PBE+U predicts that the Cs-Gd-Au compound Cs2GdAu7 [No. 63] has a cell volume per atom of 28.5 Å³ per atom.

r²SCAN+rVV10 gives BaSrZr2O6 (barium strontium zirconium oxide) [No. 44] (4 GPa) a cell volume per atom of 14.0 Å³ per atom.

DFT-PBE predicts that PtNiSi2 (platinum nickel silicide) [No. 31] ((100) plane strained biaxially by -0.8%) has a cell volume per atom of 13.8 Å³ per atom.

PET-OMat-S (machine-learned potential) gives the Ta-Ru-Ir-Co compound TaRuIrCo [No. 47] ([100] axis strained uniaxially by +1.6%) a cell volume per atom of 14.1 Å³ per atom.